Simulation summary

## potassium thallium magnesium fluoride (KTl2MgF5) (space group Immm, orthorhombic)
r2SCAN meta-GGA results
Mg–F nearest-neighbor distance: 1.94 Å
Tl–F nearest-neighbor distance: 2.74 Å
K–F nearest-neighbor distance: 2.90 Å

## TaNbS4 (space group Pm)
r2SCAN+rVV10 shifted to the HSE06 gap results
589 nm index of refraction with vibration direction nearly normal to (001): 2.47
RI at 589 nm (vibration direction 3° from a): 2.89
nb(589 nm): 3.12

## La5MgIr3O16 (space group P-1)
r2SCAN meta-GGA results
number of electrons in occupied 5d states per La atom: 1.1
occupied La 5d band center relative to the valence band maximum: -3.84 eV
number of electrons in occupied 4f states per La atom: 0.2
occupied La 4f band center relative to the valence band maximum: -2.84 eV
number of electrons in occupied 5d states per Ir atom: 6.3
occupied Ir 5d band center relative to the valence band maximum: -4.78 eV

## TaRh2 (space group C2/m)
r2SCAN meta-GGA results
unscreened Drude plasma frequency ħω_p: 3.97 eV
lowest bare plasma energy over all polarisations: 3.27 eV
lowest bulk plasmon energy: 10.37 eV
opaque-surface solar absorptance α_sol: 41 %
visible light transmittance of a 10 nm film: 14 %
spectral width of the hyperbolic regime: 0.00 eV

## titanium vanadium sulfide (Ti3VS6) (space group P-31c, trigonal)
r2SCAN meta-GGA results
V/N: 17.7 Å³/atom

## mercury phosphide (HgP15) (space group P-1, triclinic)
r2SCAN+rVV10 results
number of electrons in occupied 5d states per Hg atom: 9.9
occupied Hg 5d band center relative to the valence band maximum: -7.01 eV
number of electrons in occupied 3p states per P atom: 3.3
occupied P 3p band center relative to the valence band maximum: -4.87 eV

## C2Nb4PSn (space group P-6m2, hexagonal)
r2SCAN meta-GGA results
ε2^inter(3 eV): 14
ε2^inter(5 eV): 13

## Zr-Zn-Al compound ZrZnAl (space group P6_3/mmc, hexagonal)
r2SCAN meta-GGA results
ΔHf: -0.50 eV atom⁻¹

## La7Ni3 (space group P63mc)
r2SCAN meta-GGA results
C_abs/V of a small sphere in water (400–700 nm): 18 μm²/μm³
C_abs/V of a small sphere in water (700–1350 nm): 4.0 μm²/μm³

## cobalt nickel silicide (Co2NiSi2) (space group Pmma, orthorhombic)
r2SCAN + spin-orbit coupling results
Ni orbital magnetic moment (spin quantization axis along b): 0.003 μ_B
Ni orbital magnetic moment (spin quantization axis along a): -0.002 μ_B

## C12H10Br3N2Sb (space group P-1, triclinic)
r2SCAN+rVV10 results
average electron effective mass: 4.40 m0

## CGeTaTi (space group P6_3mc, hexagonal)
r2SCAN meta-GGA results
stiffness matrix element C11: 262 GPa
stiffness matrix element C12: 148 GPa
stiffness matrix element C13: 154 GPa
stiffness matrix element C33: 300 GPa
stiffness matrix element C44: 143 GPa

## C4SSr5 (space group Cm, monoclinic)
r2SCAN meta-GGA results
maximum ρλ over the transport axes: 172 ×10⁻¹⁶ Ω m²

## strontium copper phosphide (Sr2Cu6P5) (space group I4/mmm, tetragonal)
r2SCAN meta-GGA results
mean imaginary dielectric constant ε₂ due to interband transitions at wavelengths of 800 to 2500 nm: 9.0

## europium beryllium phosphide (EuBe2P2) (space group P-3m1, trigonal)
r2SCAN meta-GGA results
C_abs/V of a small sphere in water (400–700 nm): 6.9 μm²/μm³
C_abs/V of a small sphere in water (700–1350 nm): 4.8 μm²/μm³

## AgSeH (space group Aem2)
r2SCAN + spin-orbit coupling results
valence-band spin-splitting energy: 0.00 meV
spin-splitting parameter α of the valence band: 0.08 eV Å
spin splitting ΔCB: 0.00 meV